tritin tetroxide (Sn3O4) [P4_2/mbc], absolute temperature 300 K
functional: r2SCAN
phonon frequency below which 50% of the heat is carried: 36 cm-1
phonon frequency below which 90% of the heat is carried: 165 cm-1

Tb2Te4O11 [C2/c], absolute temperature 300 K
functional: r2SCAN
phonon frequency below which 50% of the heat is carried: 40 cm-1
phonon frequency below which 90% of the heat is carried: 139 cm-1

orthorhombic-I ZrO2 [Pbca], at 300 K
functional: r2SCAN
phonon frequency below which 50% of the heat is carried: 85 cm-1
phonon frequency below which 90% of the heat is carried: 224 cm-1

vanadium dioxide (VO2) [C2/c], absolute temperature 600 K
functional: r2SCAN+U
phonon frequency below which 50% of the heat is carried: 99 cm-1
phonon frequency below which 90% of the heat is carried: 271 cm-1

Rb6AlSb3 [P2_1/m], absolute temperature 300 K
functional: r2SCAN+rVV10
phonon frequency below which 50% of the heat is carried: 22 cm-1
phonon frequency below which 90% of the heat is carried: 78 cm-1

K2AgP [Cmcm], absolute temperature 300 K
functional: r2SCAN+rVV10
phonon frequency below which 50% of the heat is carried: 46 cm-1
phonon frequency below which 90% of the heat is carried: 111 cm-1

Ba2IrO5 [Pnma], absolute temperature 300 K
functional: r2SCAN
phonon frequency below which 50% of the heat is carried: 47 cm-1
phonon frequency below which 90% of the heat is carried: 175 cm-1

Sr4FePtO8 [Cmmm], absolute temperature 300 K
functional: r2SCAN+U
phonon frequency below which 50% of the heat is carried: 56 cm-1
phonon frequency below which 90% of the heat is carried: 203 cm-1

Mg2InTaO6 [R3], at 600 K
functional: r2SCAN
phonon frequency below which 50% of the heat is carried: 65 cm-1
phonon frequency below which 90% of the heat is carried: 130 cm-1

MnPS3 [C2/m], at 600 K
functional: r2SCAN+rVV10
phonon frequency below which 50% of the heat is carried: 47 cm-1
phonon frequency below which 90% of the heat is carried: 104 cm-1

RbHB2P2O9 [P2_1/c], absolute temperature 600 K
functional: r2SCAN
phonon frequency below which 50% of the heat is carried: 211 cm-1
phonon frequency below which 90% of the heat is carried: 610 cm-1

PdS2 [C2/m], at 300 K
functional: r2SCAN+rVV10
phonon frequency below which 50% of the heat is carried: 74 cm-1
phonon frequency below which 90% of the heat is carried: 145 cm-1

AGGS (AgGaGeS4) [I-4], absolute temperature 300 K
functional: r2SCAN
phonon frequency below which 50% of the heat is carried: 30 cm-1
phonon frequency below which 90% of the heat is carried: 92 cm-1

Zr3Ni4Bi2Sb2 [I-42m], absolute temperature 600 K
functional: r2SCAN
phonon frequency below which 50% of the heat is carried: 44 cm-1
phonon frequency below which 90% of the heat is carried: 124 cm-1

Mg14ZnMnO16 [Pmmm], absolute temperature 600 K
functional: r2SCAN+U
phonon frequency below which 50% of the heat is carried: 70 cm-1
phonon frequency below which 90% of the heat is carried: 321 cm-1

NbPt2 [Immm], absolute temperature 300 K
functional: r2SCAN
phonon frequency below which 50% of the heat is carried: 83 cm-1
phonon frequency below which 90% of the heat is carried: 179 cm-1